Calculated properties

We ran rev-vdW-DF2 on MoOBr adsorbed on the Mo (321) facet (remark: some starts fell apart, so it may be short-lived) and found that its shortest bond from adsorbate Mo to surface Mo is 2.47 Å, its minimum adsorbate–surface Br–Mo distance is 2.75 Å, its minimum adsorbate–surface O–Mo distance is 2.02 Å, its intramolecular Mo–Br bond length of the adsorbed species is 2.66 Å and its intramolecular Mo–O bond length of the adsorbed species is 2.01 Å.